Computed values

[r²SCAN ΔSCF] monoclinic HfO2(010) between Pt(111) electrodes, Hf atom (bonded to 4 O at 1.97 to 2.12 Å and 2 Pt at 2.67 to 3.29 Å; 2.7 Å into the monoclinic HfO2(010) from the electrode's outer plane) in a stack (remark: atoms' shifts narrowly missed their lab check; one small model of the interface; the oxide's binding energies are probably too high): ΔEB(Hf 4f) relative to HfF4 vapor (solid referred to the Fermi level, vapor to the vacuum level) = -9.17 eV
[PBEsol ΔSCF on r²SCAN geometries] TiN(001)/a-HfO2/TiN(001) MIM structure with 5.2 added oxygen atoms per nm², Hf atom (bonded to 6 O at 1.99 to 2.24 Å and 1 Cl at 2.90 Å; bonded to the added Cl; 3.0 Å into the amorphous HfO2 from the electrode's outer plane) at Cl on N's site (in the electrode's outer plane) in a stack (remark: atoms' shifts narrowly missed their lab check; one small model of the interface; the stack has a lower, rebuilt form; includes a wider rearrangement of the stack; atoms move off their sites; the oxide's binding energies are probably too high): ΔEB(Hf 4f) relative to HfF4 vapor (solid referred to the Fermi level, vapor to the vacuum level) = -8.49 eV